Calculated properties

formula & symmetry & theory & refractive index in the long-wavelength limit & ε∞ & refractive index n (λ = 589 nm) & optical birefringence (λ → ∞) & 589 nm birefringence & optical absorption edge at 1 μm⁻¹ (direct transitions only) [eV] \\
\hline
Ac₂PaS₆Tl & #146 & r²SCAN+rVV10 shifted to the HSE06 gap & 2.38 & 5.67 & 2.55 & 0.042 & 0.040 & 2.74 \\